CuPt15Se16 [Fmmm, No. 69] was studied in r²SCAN, where its average volume per atom equals 21.6 Å³ per atom.
Within r²SCAN, TiW8 [I4/mmm, No. 139] is found to have an average volume per atom of 15.8 Å³ per atom.
Cs2WF7 [C2/c, No. 15] was studied in r²SCAN+U, where its average volume per atom equals 18.7 Å³ per atom.
HgSiN2 [Pna21] was studied in HSE06, where its average volume per atom equals 12.1 Å³ per atom.
Dy3Sb2Te [Immm, No. 71] was studied in r²SCAN+rVV10, where its average volume per atom equals 29.1 Å³ per atom.
NiIrSi2 [Pmc2_1, No. 26] was studied in r²SCAN, where its average volume per atom equals 13.1 Å³ per atom.
Within r²SCAN, InAsTe3 [P2_1/c, No. 14] is found to have an average volume per atom of 35.1 Å³ per atom.
Within r²SCAN, AgIn3P2Te2 [P-4m2, No. 115] is found to have an average volume per atom of 29.6 Å³ per atom.